[r2SCAN] Ca-Ag-In compound CaAg₅In (Pnma, No. 62): cell volume per atom = 21 Å³/atom
[r2SCAN] Ba₃Pb₂(BO₃)₃Br (111) surface (C222₁, No. 20) (remark: perhaps lowered by a distortion): specific surface energy = 0.6 J m-2
[r2SCAN+rVV10] Ba₂(O₂)F₂ (C2/m, No. 12): cell volume per atom = 18 Å³/atom
[r2SCAN] Na₅Gd₄Si₄O₁₆F (I4̄, No. 82), neutral missing silicon atom, Si-rich regime: defect formation enthalpy ΔH_f = 12.8 eV
[r2SCAN+rVV10] lithium calcium tin nitride (LiCaSnN) (I4mm, No. 107): density ρ = 4.33 g/cm3, formation energy with respect to competing phases = -4 meV/atom, cohesive energy per atom = 3.74 eV/atom, Fermi-level density of states = 0.22 per eV per atom
[HSE06 with spin-orbit coupling where it matters, averaged at 300 K, over all directions] Cu2ZnGeTe2S2 (C2): average effective mass of holes with the HSE06 hybrid functional = 0.68 m0
[r2SCAN] Mn-Pd-Ga compound Mn₃Pd₁₂Ga (P4/mmm, No. 123): density ρ = 10.59 g/cm3, formation energy with respect to competing phases = 17 meV/atom, cohesive energy per atom = 4.24 eV/atom, Fermi-level density of states = 0.87 per eV per atom
[r2SCAN] Ir-In-Ga compound Ir₃InGa₂ (P4/mmm, No. 123): E_f = -0.4 eV/atom
[r2SCAN] Zr-V-Sn compound ZrVSn (I4/mmm, No. 139), (001) slab: specific surface energy = 1.3 J m-2
[r2SCAN+rVV10] HgInPSe (112̄0) surface (R3m, No. 160): IP = 5.5 eV
[r2SCAN] strontium manganese titanium oxide (Sr₃MnTi₂O₉) (P3̄m1, No. 164): maximum atomic magnetic moment μ_max = 2.44 μ_B, volume magnetization μ_0M = 0.00 T, energy gain of the FM state over the most stable alternative spin configuration = -16 meV per magnetic atom
[r2SCAN] tantalum silicide (Ta₃Si₂) (P4/mbm, No. 127): G = 130 GPa, Young's modulus of elasticity = 327 GPa